First-principles data

[LC-ωPBE-D3(BJ)/SMD//B3LYP-D4] H2O2 + Si(OH)3(OHfF3) → HfF3(OOH) + Si(OH)4 (in water), 1 M undissociated species in pure water, implicit solvent only (remark: checked against only a few measurements): reaction Gibbs energy Δ_rG at 25 °C = 11.9 kJ mol⁻¹
[HSE06] alpha-GaN, Cd at the Ga position adjacent to a N vacancy, total magnetic moment 0 μB for q = +2 and 1 μB for q = +1 (remark: one charge is never the lowest (negative U); such values missed their lab check): relaxation energy in charge state +2, from the equilibrium geometry of charge state +1 = 0.79 eV, S (q = +2, from the q = +1 geometry) = 42, effective vibrational energy ħΩ of the charge +2 state along the +2/+1 configuration coordinate = 16 meV, relaxation energy in charge state +1, from the equilibrium geometry of charge state +2 = 0.93 eV, S (q = +1, from the q = +2 geometry) = 44, effective vibrational energy ħΩ of the charge +1 state along the +2/+1 configuration coordinate = 18 meV
[r2SCAN on HSE06 geometries] monoclinic HfO2 (P21/c), C on O's site next to N on O's site, charge 0, spin 1/2, on the O site with 4 Hf at a mean 2.20 Å and the O site with 3 Hf at a mean 2.08 Å, about C1 symmetry, nucleus: Hf with 6 O at 2.05 to 2.25 Å and 1 N at 2.55 Å, 3.87 Å from the atom with the most spin (remark: this charge is never the stable one): spin density integrated over the atom's Voronoi cell = 0.017 electrons
[HSE06 on r2SCAN geometries] amorphous In-Zn oxide (In:Zn = 2:1), O atom (bonded to 4 In; 2.70 Å from the defect) at interstitial H (charge -1; as H on metal; nearest metals In at 1.8 Å, In at 1.9 Å, Zn at 2.9 Å, In at 3.0 Å and Zn at 3.4 Å) (remark: such values missed their lab check; a learned potential made the glass; usually not the lowest form at this charge): nuclear quadrupole coupling constant C_Q of ¹⁷O = 0.37 MHz